Calculated properties

Sc3Rh2PdGa3 in P31m, neutral Pd-on-Sc antisite, 27-atom cell by r²SCAN → average outward displacement of the defect's nearest neighbors -0.071 Å, maximum host-atom displacement 0.491 Å
RbH2OF in Pnma, (010) surface, 8.3 Å film by BLYP → electron affinity χ 1.3 eV